Computed values

Calculations on ZnAl2GeAs4 (P2221) with HSE06 yield a volume of 22.8 A^3/atom.

With r2SCAN, we obtain for a (100) slab of NaNb2O5 (sodium niobium oxide) (C2/m) (remark: on (100), next to Na and O) a r²SCAN barrier height Eb for dissociative chemisorption of gaseous H2 of 1.32 eV, a r²SCAN barrier height ΔE‡ for dissociating adsorbed H2 of 1.38 eV and an energy of the H2 dissociation transition state with the r2SCAN functional of 1.32 eV.

Calculations on Ni(BF4)F2 (C2/m) with HSE06 yield a calculated Eg^dir of 1.02 eV.

Calculations on MnAs2O6 (P63/mcm) with r2SCAN+U yield a calculated Eg^dir of 2.74 eV and a calculated band-gap energy (incl. SOC) of 2.70 eV.

With r2SCAN, we obtain for SrAcAlTiO6 (F-43m) a calculated Eg^dir of 3.30 eV.

Calculations on Sr16Hf7VO32 (P2/m) with PBE0 (remark: the magnetic order is undecided) yield a site magnetic moment (max.) of 0.78 Bohr magnetons and a saturation magnetic polarisation Js of 0.01 T.

Calculations on La4AlN3 (lanthanum aluminum nitride) (P4/nmm) with r2SCAN yield an E_form of -1.25 eV/atom.

Calculations on WO3 (P6/m) with r2SCAN+U yield an E_form of -2.19 eV/atom. In experiments on WO3 (monoclinic, P21/c), the formation enthalpy is -842.7 kJ/mol (298 K).

Calculations on the (10-14) surface of LaAl(BO3)2 (R-3) with r2SCAN yield a surface energy γ of 0.73 J/m².

With HSE06, as a correction to r2SCAN+rVV10, we obtain for a Rb2Ca3Si4Te4O24(0001) slab (R-3) an IP (HSE06) of 3.49 eV and a HSE06 electron affinity of -1.89 eV.

Calculations on ZnBeGe2N4 (Pmn21) with a search for surface states (r2SCAN) yield a calculated combined extension of occupied and unoccupied surface states into the gap of 0.16 eV, a calculated extent of occupied surface states into the band gap of 0.07 eV and a calculated extension of empty surface states into the gap from the conduction band edge of 0.09 eV.

With r2SCAN, we obtain for intermetallic TiPd2Zn (Fm-3m) an E_form of -0.60 eV/atom.

With r2SCAN+rVV10, we obtain for CaBi2O6 (calcium bismuth oxide) (P42/mnm) a volume of 14.0 A^3/atom.

Calculations on NiIr7 (Fm-3m) with r2SCAN yield a site magnetic moment (max.) of 1.15 Bohr magnetons, a saturation magnetic polarisation Js of 0.27 T, a modulus of the electron spin polarization P(EF) of 12 % and an energy gain of the FM state over the most stable alternative spin configuration of 200 meV per magnetic atom.

With r2SCAN+rVV10, we obtain for Sr3SnS (strontium tin sulfide) (Pnma) a volumetric mass density of 3.92 g/cm^3, an energy relative to the most stable decomposition products of 54 meV/atom and a cohesive energy Ec of 3.88 eV/atom.

Calculations on NbMo5Si2 (niobium molybdenum silicide) (P-4m2) with r2SCAN yield a volumetric mass density of 8.78 g/cm^3, an energy relative to the most stable decomposition products of 5 meV/atom, a cohesive energy Ec of 5.87 eV/atom and a total density of states (TDOS) at EF of 0.47 per eV per atom.

With r2SCAN+rVV10, we obtain for a (101) slab of GdAu15Se16 (gadolinium gold selenide) (P2/m) (remark: may be polar) a surface energy γ of 0.56 J/m².

With r2SCAN+U, we obtain for CaNi3O6 (calcium nickel oxide) (R-3) a volume of 11.7 A^3/atom.

With r2SCAN+rVV10, we obtain for a half-Heusler YPdSb(310) slab (F-43m) a surface energy γ of 1.45 J/m².

Calculations on Ba2Ac6N7 (R-3m) with r2SCAN yield a net magnetization of 0.00 μB per atom.

With optB86b-vdW, we obtain for TeF6 (tellurium(VI) fluoride) (R-3) a volume of 14.9 A^3/atom.

Calculations on CdFe16Ge7O32 (Cm) with r2SCAN+U yield a volume of 10.8 A^3/atom.

Calculations on the (100) surface of RhCuGa2 (P21) with r2SCAN+rVV10 yield an E_vac − EF of 4.57 eV.

Calculations on Li3InV2O8 (lithium indium vanadium oxide) (R3) (start: r²SCAN) with GW (G0W0 from r2SCAN) yield a calculated VBM–CBM gap of 5.84 eV.

Calculations on a (10-12) slab of BaNiP (barium nickel phosphide) (P63/mmc) (spin-paired calculation) with r2SCAN yield an E_vac − EF of 2.81 eV.

With r2SCAN, we obtain for a neutral copper vacancy in Li2CuVS4 (lithium copper vanadium sulfide) (I-42m) (Cu-rich) a ΔEf of 1.40 eV.

Calculations on Sr3Bi2Al2O3 (strontium bismuth aluminum oxide) (P3) with r2SCANh yield an E_form of -2.13 eV/atom.

Calculations on ordered AgAu2Ga1.5Al1.5O6 (P2/m) with HSE06 yield a net magnetization of 0.00 μB per atom.

Calculations on Zr4Ni3Ge (zirconium nickel germanide) (Pmm2) with PBEsol yield a bulk modulus B0 of 148 GPa.

With HSE06, we obtain for Tl3BeCl5 (thallium beryllium chloride) (I4/mcm) a calculated Eg^dir of 4.52 eV and a calculated band-gap energy (incl. SOC) of 4.17 eV.

With r2SCAN, we obtain for a Be7C2N2(101) slab (Pmma) (remark: may be polar) a surface energy γ of 1.51 J/m².

With r2SCAN, we obtain for BaTi2AlO (barium titanium aluminum oxide) (P4/nmm) a volume of 18.5 A^3/atom.